## Ru (P63/mmc), F-H pair (F off-centre on a vacant Ru site and interstitial H), 96-site supercell, 3.55 Å apart, sharing no host neighbours, F beside 3 Ru, H beside 6 Ru
r2SCAN meta-GGA results
remark: not checked against measurements; may include binding to the vacancy beside F; the interaction reaches far, so further shells and periodic images may matter
binding energy (positive if they attract): 0.067 eV

## one Pb atom on free-standing monolayer 1H-WS2 with two neighbouring S vacancies in the upper face
RPBE on r2SCAN+rVV10 geometries results
remark: the same calculation in r2SCAN+rVV10 missed its lab check
binding energy (at its deepest site, against the free atom, positive if bound): 2.05 eV
energy relative to the free atom (at the transition state for passing through): 4.93 eV
energy relative to an adatom on the pristine sheet (at its deepest site): -1.62 eV
energy relative to an adatom on the pristine sheet (at the transition state for passing through): 5.37 eV

## Mo (molybdenum) (Im-3m), substitutional-interstitial Cu-O pair (Cu on the Mo site), supercell size: 108 sites
r2SCAN meta-GGA results
remark: not checked against measurements; the interaction reaches far, so further shells and periodic images may matter
binding energy (of the most stable configuration found, positive if they attract): 1.046 eV

## one Se atom on free-standing monolayer 1H-WSe2 with two Se vacancies, one in each face and as close as they can be
r2SCAN+rVV10 results
remark: barely checked against measurements
binding energy (at its deepest site, against the free atom, positive if bound): 5.06 eV
energy relative to an adatom on the pristine sheet (at its deepest site): -3.80 eV

## Cu (copper) (Fm-3m), Ta-P complex formed by replacing two Cu atoms with one Ta and one P, supercell of 108 sites, pair distance 2.52 Å, ideal sites 2.53 Å apart, 4 shared host neighbours
RPBE on rescaled r2SCAN geometries results
remark: the same calculation in r2SCAN missed its lab check on indium's pairs in Cu and Ag
binding energy (positive if they attract): 0.356 eV

## Ir (iridium) (Fm-3m), off-center O_Ir paired with off-center S_Ir, 108 sites, O–S distance 3.86 Å, site-to-site distance 3.85 Å, zero shared host neighbours, O 3-fold and S 4-fold coordinated by Ir
RPBE on rescaled r2SCAN geometries results
remark: the same calculation in r2SCAN missed its lab check on indium's pairs in Cu and Ag; may include binding to the vacancies beside the guests
binding energy (positive if they attract): 0.164 eV

## one Si atom on free-standing monolayer h-BN, 21.8° tilt grain boundary (pentagons and heptagons, B–B bonds), inequivalent top and bottom sides of the relaxed defect, top assigned to one of them by convention
rev-vdW-DF2 on r2SCAN+rVV10 geometries results
remark: barely checked against measurements
binding energy (at its deepest site, against the free atom, positive if bound): 1.61 eV
energy relative to an adatom on the pristine sheet (at its deepest site): -0.84 eV

## NiSi (nickel monosilicide) (Pnma), aluminum–carbon pair, where aluminum replaces silicon and carbon is displaced from the center of a vacant nickel site,, MnP-type, 96-site supercell, r = 4.11 Å (lattice-site spacing 4.09 Å), sharing 1 host neighbour(s), C environment 4 Si, 1 Ni
r2SCAN meta-GGA results
remark: not checked against measurements; may include binding to the vacancy beside C; the interaction reaches far, so further shells and periodic images may matter
binding energy (positive if they attract): 0.080 eV

## one In atom on unsupported 1H-MoS<sub>2</sub> monolayer at 6% biaxial tensile strain with a closest pair of S vacancies split between the two faces
HSE06+rVV10 on r2SCAN+rVV10 geometries results
remark: the same calculation in r2SCAN+rVV10 missed its lab check
binding energy (at its deepest site, against the free atom, positive if bound): 5.06 eV
energy relative to an adatom on the pristine sheet (at its deepest site): -2.49 eV

## one Si atom on free-standing pristine graphene
RPBE-D3(0) on r2SCAN+rVV10 geometries results
remark: barely checked against measurements
binding energy (at its deepest site, against the free atom, positive if bound): 0.43 eV

## one N atom on free-standing monolayer h-BN with a four-atom hole (one N and its three neighbours)
HSE06-D3(BJ) on r2SCAN+rVV10 geometries results
remark: barely checked against measurements
binding energy (at its deepest site, against the free atom, positive if bound): 7.35 eV
energy relative to ½ N2 (at its deepest site): -2.48 eV
energy relative to an adatom on the pristine sheet (at its deepest site): -7.15 eV

## NiAl (Pm-3m), F-O pair (F off-centre on a vacant Ni site and O off-centre on a vacant Ni site), CsCl type structure, 108-site supercell, 4.52 Å apart, on lattice sites 4.96 Å apart, sharing no host neighbours, F beside 2 Al, O beside 4 Al and 1 Ni
PBEsol on rescaled r2SCAN geometries results
remark: not checked against measurements; may include binding to the vacancies beside the guests; the interaction reaches far, so further shells and periodic images may matter
binding energy (positive if they attract): 0.176 eV

## one Br atom on free-standing pristine monolayer 1H-WS2
r2SCAN+rVV10 results
remark: barely checked against measurements
binding energy (at its deepest site, against the free atom, positive if bound): 0.68 eV
energy relative to ½ Br2 (at its deepest site): 0.47 eV